DFT results

According to DFT-r2SCAN, TlLa3 (Pm-3m, cubic) (remark: the magnetic order is undecided) has a largest atomic moment of 0.23 μB, a magnetisation of 0.09 T, a size of the spin polarisation at Fermi level of 17 % and a lead of parallel spins over the best other order of 3 meV per magnetic atom.

At the DFT-r2SCAN level, Ga3OsU (Pm-3m, cubic) shows a largest atomic moment of 2.13 μB, a magnetisation of 0.08 T, a size of the spin polarisation at Fermi level of 7 % and a lead of parallel spins over the best other order of -65 meV per magnetic atom.

According to DFT-r2SCAN, Pd3CoSc4 (P4/mmm, tetragonal) has a largest atomic moment of 1.47 μB, a magnetisation of 0.00 T, a size of the spin polarisation at Fermi level of 0.00 % and a lead of parallel spins over the best other order of -30 meV per magnetic atom.

According to r2SCAN+U, NaVHP2O8 (Pc, monoclinic) has a largest atomic moment of 0.81 μB, a magnetisation of 0.08 T and a lead of parallel spins over the best other order of 1 meV per magnetic atom.

According to DFT-r2SCAN, IrLa3O7 (Cmcm, orthorhombic) has a largest atomic moment of 0.82 μB, a magnetisation of 0.00 T and a lead of parallel spins over the best other order of -20 meV per magnetic atom.

According to DFT-r2SCAN, MnSrTeO6 (P312, trigonal) has a largest atomic moment of 2.50 μB, a magnetisation of 0.00 T and a lead of parallel spins over the best other order of -3 meV per magnetic atom.

According to DFT-r2SCAN, Ti4AlSe8 (F-43m, cubic) has a largest atomic moment of 0.57 μB, a magnetisation of 0.00 T, a size of the spin polarisation at Fermi level of 0.00 % and a lead of parallel spins over the best other order of -9 meV per magnetic atom.

According to DFT-r2SCAN, In4Co2Sc5 (Pbam, orthorhombic) has a largest atomic moment of 1.03 μB, a magnetisation of 0.00 T, a size of the spin polarisation at Fermi level of 0.00 % and a lead of parallel spins over the best other order of -10 meV per magnetic atom.

At the r2SCAN+rVV10 level, Mn3LiBr8 (R-3m, rhombohedral) shows a largest atomic moment of 4.31 μB, a magnetisation of 0.53 T, a size of the spin polarisation at Fermi level of 100 % and a lead of parallel spins over the best other order of 7 meV per magnetic atom.

According to r2SCAN+U, Ni4SrO8 (R-3m, rhombohedral) has a largest atomic moment of 1.68 μB, a magnetisation of 0.00 T and a lead of parallel spins over the best other order of -3 meV per magnetic atom.

According to r2SCAN+rVV10, FeTaSe3 (P21/m) has a largest atomic moment of 2.70 μB, a magnetisation of 0.00 T, a size of the spin polarisation at Fermi level of 0.00 % and a lead of parallel spins over the best other order of -140 meV per magnetic atom.

According to DFT-r2SCAN, La3Pd6Al2 (Im-3m) has a largest atomic moment of 0.09 μB, a magnetisation of 0.07 T and a size of the spin polarisation at Fermi level of 21 %.